formula  space group  case  theory  remark  result
Ca2IrH5 (calcium iridium hydride)  I4mm  -  LDA  -  E_f -0.88 eV/atom
VRb2Cl3F  Immm  +2.4% axial strain along [001] at fixed cross-section  PBEsol  not the ground state  lowest optical-branch frequency at the BZ center (negative for an imaginary mode) 46.01 cm-1
Cs2NaInBr6 (cesium sodium indium bromide)  Fm-3m  -  HSE06  -  mean atomic volume 35.7 A^3/atom
Mg-Cd-In-Bi compound MgCdInBi  Pmmm  -2.4% axial strain along [001] at fixed cross-section  vdW-DF-C09  -  lowest optical-branch frequency at the BZ center (negative for an imaginary mode) 34.47 cm-1
NaRb2TlCl6  R-3  -  vdW-DF3-opt1  -  mean atomic volume 28.3 A^3/atom
Ti-Au-Al compound TiAu4Al  Cmmm  -  MACE-MPA-0 (machine-learned potential)  -  shear modulus (VRH average) 50.90 GPa; VRH-averaged elastic modulus E 138.2 GPa; νH 0.358; speed of sound (longitudinal, polycrystalline) 4.031 km/s; transverse elastic wave velocity in the polycrystal 1.898 km/s; θD from elastic constants 247.8 K
NaLiZnSe2 (sodium lithium zinc selenide)  P3m1  -  SCAN+rVV10  -  conduction-band effective mass 0.16 m0
Ru-Ir-Ga compound RuIr3Ga4  Im-3m  -  PBEsol  -  DOS near EF (about ±0.4 eV) 0.204 states/eV per atom; shear modulus (VRH average) 96.84 GPa; VRH-averaged elastic modulus E 256.7 GPa; Γ-point frequency of the computational cell's topmost phonon branch 250.2 cm-1; mixing energy relative to IrGa and RuGa in the Pm-3m structure -58.12 meV/atom; νH 0.325